{"formula": "Mo2Cr3Fe intermetallic", "sg": "R-3m", "xc": "PBEsol", "bulk elastic modulus [GPa]": 286}
{"formula": "lithium magnesium zinc hydride (Li2MgZnH6)", "sg": "R3", "case": "at 6 GPa", "xc": "PBEsol+D3", "calculated minimum vertical band gap [eV]": 3.042}
{"formula": "ZrTiSn", "sg": "P4/nmm", "xc": "PET-MAD-S 1.6 (machine-learned potential)", "elastic stiffness coefficient c44 [GPa]": 67.73, "Poisson's ratio (Voigt–Reuss–Hill average)": 0.273}
{"formula": "In6Si5", "sg": "R-3c", "xc": "r2SCAN", "remark": "doubtful: the gap is so narrow that the bands may be inverted", "effective mass of electrons [m₀]": 0.05}
{"formula": "Ti3S2Se4", "sg": "P3m1", "case": "in the Zr3S2Se4 lattice", "xc": "rVV10", "remark": "without LO-TO splitting", "highest phonon wavenumber at q = 0 (without LO–TO splitting) [cm-1]": 277}
{"formula": "LiSiNO", "sg": "Pmmn", "xc": "HSE06", "effective mass of electrons [m₀]": 0.51}
{"formula": "CdZn3S2Se2", "sg": "Amm2", "xc": "PET-OMAD-S (machine-learned potential)", "wavenumber of the lowest-lying optical phonon at the Brillouin zone centre (negative if imaginary) [cm-1]": 41.15, "Tr(κL)/3 at 300 K [W/(m K)]": 7.661, "mean κ_lat of the monoisotopic crystal at T = 300 K [W/(m K)]": 7.939}
{"formula": "HfTiGe2O8", "sg": "Cmmm", "xc": "r2SCAN0", "calculated minimum vertical band gap [eV]": 4.219}
{"formula": "MoNi intermetallic", "sg": "Pmma", "xc": "LDA", "average DOS within approximately ±0.2 eV of the Fermi level [states/eV per atom]": 0.892, "average electron speed at the Fermi level [10⁵ m/s]": 3.272}
{"formula": "MnFe2Al3 intermetallic", "sg": "Cmmm", "xc": "r2SCAN", "crystallographic density Dx [g/cm³]": 5.216, "mean nearest-neighbour (NN) spacing [angstrom]": 2.620, "unit-cell edge length a [angstrom]": 3.777, "b-axis length [angstrom]": 11.42, "c-axis length [angstrom]": 3.655, "mean distance between the aluminum site and the 12 closest atoms [angstrom]": 2.649}
{"formula": "Ga2Te5 (digallium pentatelluride)", "sg": "Cmc2_1", "xc": "PET-OMat-S+D3(BJ) (machine-learned potential)", "volume [A^3/atom]": 31}
{"formula": "platinum nickel germanide (PtNi2Ge4)", "sg": "R-3m", "xc": "vdW-DF2", "average DOS within approximately ±0.2 eV of the Fermi level [states/eV per atom]": 0.355}
{"formula": "Sr2NBr (strontium nitride bromide)", "sg": "R3m", "xc": "GW (G0W0@r2SCAN)", "calculated Eg [eV]": 2.9}
{"formula": "ordered In0.2Ga0.8P", "sg": "I-4", "xc": "PBEsol", "wavenumber of the lowest-lying optical phonon at the Brillouin zone centre (negative if imaginary) [cm-1]": 95.53, "ε∞ (isotropic average)": 10.83, "Tr(κL)/3 at 300 K [W/(m K)]": 44.37, "κL perpendicular to c at 300 K [W/(m K)]": 44.51, "c-axis component of the lattice thermal conductivity tensor at 300 K [W/(m K)]": 44.07, "mean κ_lat of the monoisotopic crystal at T = 300 K [W/(m K)]": 46.21}
{"formula": "SrMg2PtPb intermetallic", "sg": "I4mm", "xc": "r2SCAN", "remark": "doubtful: two programs disagree under PBEsol", "unit-cell edge length a [angstrom]": 4.553, "c-axis length [angstrom]": 12.19}
{"formula": "SrNiTeO6", "sg": "P312", "xc": "PBEsol+U", "ε∞ (isotropic average)": 5.323, "isotropically averaged refractive index n(λ → ∞)": 2.307}
{"formula": "Pt2Rh intermetallic", "sg": "P-3m1", "xc": "WC", "average DOS within approximately ±0.2 eV of the Fermi level [states/eV per atom]": 1.854, "average electron speed at the Fermi level [10⁵ m/s]": 3.628}
{"formula": "InGeS3", "sg": "P-31m", "xc": "rVV10", "bulk elastic modulus [GPa]": 35}
{"formula": "ordered Ga0.2Al0.8P", "sg": "I-4", "xc": "GFN1-xTB (tight binding)", "remark": "without LO-TO splitting", "highest phonon wavenumber at q = 0 (without LO–TO splitting) [cm-1]": 386}
{"formula": "Hg2SiGeP4", "sg": "I-4", "xc": "PET-OMat-S (machine-learned potential)", "wavenumber of the lowest-lying optical phonon at the Brillouin zone centre (negative if imaginary) [cm-1]": 42.68}
{"formula": "cesium magnesium titanium telluride (Cs2MgTiTe4)", "sg": "I-42m", "xc": "PBEsol", "remark": "doubtful", "hole effective mass mh* harmonically averaged over directions [m₀]": 1.288}
{"formula": "ordered Sc0.4Ga0.6N", "sg": "Imm2", "xc": "r2SCAN", "crystallographic density Dx [g/cm³]": 4.887, "mean nearest-neighbour (NN) spacing [angstrom]": 1.980, "unit-cell edge length a [angstrom]": 3.282, "b-axis length [angstrom]": 16.70, "c-axis length [angstrom]": 4.575, "mean distance between the gallium site and the 4 closest atoms [angstrom]": 1.969}
{"formula": "aluminum scandium indium nitride (AlScInN3)", "sg": "P2/m", "xc": "HISS", "calculated minimum vertical band gap [eV]": 3.662}
{"formula": "BaN2 (barium pernitride)", "sg": "I4/mmm", "xc": "PBEsol", "average DOS within approximately ±0.2 eV of the Fermi level [states/eV per atom]": 0.564, "average electron speed at the Fermi level [10⁵ m/s]": 5.432, "arithmetic mean of the Voigt and Reuss shear moduli [GPa]": 27.20, "isotropic Young's modulus in the Voigt–Reuss–Hill (VRH) scheme [GPa]": 71.74, "elastic stiffness coefficient c11 [GPa]": 85.39, "elastic stiffness coefficient c12 [GPa]": 64.91}